Calculated properties

Fe₄CoAl₂ in #166 by DFT (LDA) → magnetic moment per atom 0.98 μB per atom
Rh₂CoAl₃ in #123 by MACE-MPA-0 (machine-learned potential) (remark: without LO-TO splitting) → highest-frequency Γ mode without LO–TO splitting 359 cm-1
Ta7Ni6 in R-3m by DFT (r2SCAN) → DOS within ~0.4 eV of E_F 0.895 states/eV per atom
TiMo₃Al₈ in #6 by DFT (r2SCAN) → volume per atom 15.6 Å³ per atom
LaIr₂GaSi in #107 by DFT (r2SCAN) → ΔE_f -1.00 eV/atom
Ag₃InSb₂ in #63 by hybrid DFT (HSE06) → DOS within ~0.4 eV of E_F 0.328 states/eV per atom
CoNi₄Al₅ in #156, -1.2% biaxial strain in the (0001) plane by MACE-MPA-0 (machine-learned potential) → strain energy per atom 2.796 meV per atom, mean in-plane stress σ_∥ (positive = tensile) -2.987 GPa
MgCd₂HgS₄ in #121 by vdW-DF3-opt2 → calculated band gap 1.05 eV
Mg₃LiCu₂ in #123, on the lattice of Mg3LiAg2 by DFT (PBEsol) → DOS within ~0.2 eV of E_F 0.361 states/eV per atom
Fe₃Co₃Pt₂ in #69 by PBEsol+DMFT → largest lasting magnetic moment of any d shell in the paramagnetic regime 2.258 μB, maximum instantaneous local moment of a d shell 2.628 μB
dolomite (CaMgC₂O₆), +1.6% uniaxial strain along [11-20] by DD-r2SCANH → calculated lowest direct bandgap 10.28 eV
Nb₂Pd₄InGa in #47, +4.5% shear strain between [001] and [100] by GAM → DOS within ~0.2 eV of E_F 0.730 states/eV per atom, strain energy per atom 11.97 meV per atom, shear stress component 5.097 GPa
Ta₂V₂CrRh in #8 by hybrid DFT (HSE06) → DOS within ~0.4 eV of E_F 0.441 states/eV per atom
Cd₅BeS₃Se₃ in #156 by DFT (r2SCAN) → harmonic average of the effective mass of holes over crystal directions 0.410 m₀
Pb₂TiSnO₆ in #225 by DFT (r2SCAN) → CBM effective mass 0.30 m₀
RbLi₂BrCl₂ in #71, +1.6% uniaxial strain along [010], other dimensions held by N12-SX → calculated lowest direct bandgap 6.079 eV